Calculated properties

With optB88-vdW//rev-vdW-DF2, we obtain for the surface reaction SiH$_2$I$_2$_ad → SiHI$_2$_ad + H_ad on Si-terminated NiSi$_2$(111) in the presence of 15.6 coadsorbed Ni per nm² (1.15 nm² of surface per periodic cell) (remark: the same calculation in rev-vdW-DF2 missed its lab check on clean surfaces' barriers; an adsorbed state may be short-lived; it may split as it lands; the top lies below the separated reactants or products) a barrier height from the adsorbed reactant to the transition state of 0.05 eV.

With r2SCAN with HSE06 band edges, we obtain for antimony incorporated on the gallium sublattice in luzonite Ga$_3$AlAs$_4$ (chemically ordered alloy) a zero-phonon line for electron capture in charge state +2 of 0.97 eV, a structural relaxation energy after a defect of charge +2 captures an electron of 0.17 eV, an avg. phonon energy (e⁻ capture at q = +2) of 26 meV, a lower-bound estimate of the Huang–Rhys parameter S for electron trapping in charge state +2 of 6.5, a classical energy barrier to non-radiative electron capture by the defect in charge state +2 of 0.93 eV and an emission linewidth at room temperature for electron capture by the +2 charge state of 0.23 eV.

With harmonic transition-state theory on r2SCAN+rVV10//rev-vdW-DF2, we obtain for the reaction between adsorbed H$_2$O and one oxygen adatom forming 2 surface-bound OH species on the (100) face of iridium (remark: the same calculation in rev-vdW-DF2 missed its lab check on barriers; a lower minimum than the products' lies just after the saddle) a common logarithm of the rate constant of the back reaction in s⁻¹ per site, at 300 °C and unit coverages of 9.7.

Calculations on an O atom (of a hydroxyl; neighbours In at 2.09 Å (which has 5 O), In at 2.19 Å (6 O); H at 0.985 Å; 0.98 Å from the defect) at interstitial H (charge +1; as a hydroxyl; nearest metals In at 2.5 Å, In at 2.7 Å, In at 2.7 Å, In at 2.9 Å and Ga at 2.9 Å) in amorphous 3:2:1 indium-gallium-zinc oxide with LAK with a full core hole on r2SCAN geometries (remark: such values missed their lab check; a learned potential made the glass) yield a chemical shift of the O K absorption edge onset vs. the same atom with the defect absent of 2.05 eV and a centre-of-gravity shift of the O K-edge absorption spectrum with respect to the same atom in the defect-free cell of 0.66 eV.